r²SCAN predicts that LiSi$_{2}$N$_{3}$ in P3$_{1}$, no. 144 has an epitaxial strain on GaN(0001) at the optimal symmetry-conserving lattice match of 4.1 %, a minimal coincident interface area (MCIA) with GaN(0001) at 2% tolerance of 167 Å², a misfit strain ε on the GaN(0001) substrate (optimal simple match with symmetry preserved) of 4.1 % and a misfit strain for the best simple lattice match to GaN(0001) of 4.1 %.
r²SCAN gives NH4NaLi2Lu3Be2F17 in R3 an epitaxial strain on GaN(0001) at the optimal symmetry-conserving lattice match of 2.7 %, a minimal coincident interface area (MCIA) with GaN(0001) at 2% tolerance of 219 Å², a misfit strain ε on the GaN(0001) substrate (optimal simple match with symmetry preserved) of 2.7 % and a misfit strain for the best simple lattice match to GaN(0001) of 2.7 %.